Simulation summary

Calculations on triclinic PdCm4O7 (P-1) with r2SCAN yield a magnitude of the Cm spin magnetic moment with spin-orbit coupling of 6.15 μ_B. With r²SCAN+U, we obtain for tetragonal F6Fe2Fr (I4_1/amd) an unsigned on-site spin magnetic moment (Fe, w/ SOC) of 3.82 μ_B. With r2SCAN, we obtain for tetragonal F6NaPu2 (I4/mmm) an unsigned on-site spin magnetic moment (Pu, w/ SOC) of 4.63 μ_B. Calculations on monoclinic AmCsO8W2 (C2/c) with r2SCAN yield an unsigned on-site spin magnetic moment (Am, w/ SOC) of 5.26 μ_B and a total spin mag. moment incl. SO coupling of 5.84 μB per formula unit. Calculations on triclinic Br8PuRbSn2 (P-1) with r²SCAN+U yield an unsigned on-site spin magnetic moment (Pu, w/ SOC) of 4.65 μ_B and a total spin mag. moment incl. SO coupling of 4.86 μB per formula unit. Calculations on trigonal CeGe2Ni2Th (P-3m1) with r2SCAN yield an unsigned on-site spin magnetic moment (Ce, w/ SOC) of 0.45 μ_B. With r²SCAN+U+rVV10, we obtain for monoclinic Br12Cu5Pu (C2/m) an unsigned on-site spin magnetic moment (Pu, w/ SOC) of 3.95 μ_B and a total spin mag. moment incl. SO coupling of 6.85 μB per formula unit. With r²SCAN+rVV10, we obtain for monoclinic Cs2NpSc2Te6 (C2/m) an unsigned on-site spin magnetic moment (Np, w/ SOC) of 3.11 μ_B.